Computed values

Compound, Symmetry, System, Functional, Remark, Result
SrCoGe2O6, "C2/c, #15", "(001) slab, 5.3-Å-thick slab", HSE06, doubtful: the result may have an error that comes from the set-up or the analysis, largest on-site spin moment 2.649 μB
Mg3Sc2SiO8, "Cm, #8", -, HSE06, -, calculated largest energy gap near the Fermi level 5.651 eV; calculated E_LUMO − E_HOMO 5.651 eV